Calculated properties

Compound & System & Theory & Nearest surface Cu distance from adsorbate Zn [Å] & Nearest surface Cu distance from adsorbate O [Å] & Longest intra-adsorbate C-C bond length [Å] & d(Zn–O) in the adsorbate [Å] & d(C–O) in the adsorbate [Å] & d(Zn–N) in the adsorbate [Å] \\
\hline
Zn(dmap) adsorbed on Cu(111) & dmap: 1-dimethylamino-2-propoxide & rev-vdW-DF2 & 2.43 & 2.06 & 1.53 & 2.01 & 1.42 & 2.14 \\